* bcc Mo(110) with an ordered adlayer of one H atom per primitive surface cell, primitive surface cell: r2SCAN meta-GGA (remark: the layer's order was imposed) mean Mo-H bond length between added atoms and substrate 1.98 Å